Calculated properties

Q: What does r2SCAN give for Ba₂Pd₆InSi [R3̄m]?
A: The absorption of a small sphere in water (400 to 700 nm) is 23 μm²/μm³ and the absorption of a small sphere in water (700 to 1350 nm) is 5.6 μm²/μm³.

Q: What does HSE06 give for TlSe-type KInS₂?
A: The calculated least direct gap is 3.26 eV and the calculated band gap with spin-orbit coupling is 3.24 eV.

Task: estimate the r²SCAN+U result for GdCoO3 [Pnma].
Answer: electron density of states mass 0.98 m_e, effective density of conduction states at 300 K 2.4e+19 per cm³, distance to the next conduction band of its spin 0.00 eV, distance to the conduction bottom of the other spin 0.11 eV, hole mass 3.2 m_e and hole density of states mass 2.5 m_e

Q: What does r2SCAN give for CaLa₄N₄ [I4/m]?
A: The electrons outside the atoms per formula unit is 0.31.